Simulation summary

With DFT-PBEsol, we obtain for LaScO₂S in P4mm, tetragonal a ΘD (elastic) of 367.6 K. With DFT-PBEsol, we obtain for InSiP in R3m a ΘD (elastic) of 358.5 K and a harmonic mean of the directional hole effective masses of 0.206 m0. With rigid-ion Morse (force field), we obtain for Zn₄SnSiO₈ in I4̄, tetragonal a ΘD (elastic) of 368.2 K. Calculations on AuIrO2 in P63/mmc with LDA+U yield a ΘD (elastic) of 265.7 K. Calculations on Mg₃BN₃ (magnesium boronitride) in P6₃/m, hexagonal with PET-OMat-S (machine-learned potential) yield a ΘD (elastic) of 826.2 K. With DFT-PBEsol, we obtain for LaReSi2 in Cmcm a ΘD (elastic) of 332.5 K. Calculations on Cs2TlInI4 in P2/m with DFT-PBEsol yield a ΘD (elastic) of 98.10 K. Calculations on LuSc₄ in I4/mmm, tetragonal with DFT-PBEsol yield a ΘD (elastic) of 266.3 K. With DFT-PBEsol, we obtain for Ti₂NbCu in Fm3̄m, cubic a ΘD (elastic) of 399.1 K. With DFT-PBEsol, we obtain for Ir₂CuZn₃ in Cmmm, orthorhombic a ΘD (elastic) of 328.9 K. With hybrid DFT (HSE06), we obtain for BaCa₂Al in P4/mmm, tetragonal a ΘD (elastic) of 213.1 K. With DFT-PBEsol, we obtain for Ag₂GaAlSe₄ in I4̄, tetragonal a ΘD (elastic) of 213.3 K. With LC-ωPBE, we obtain for Ag2Pb2S3 in C2/m a ΘD (elastic) of 183.4 K. With DFT-PBEsol, we obtain for Ag₃TaSSe₃ in R3m, rhombohedral a ΘD (elastic) of 162.1 K. With DFT-PBEsol, we obtain for TiPd₅ in Cmmm, orthorhombic a ΘD (elastic) of 364.2 K. With PET-OMat-S (machine-learned potential), we obtain for CaMg₃H₄N₄ in P2, monoclinic a ΘD (elastic) of 595.6 K.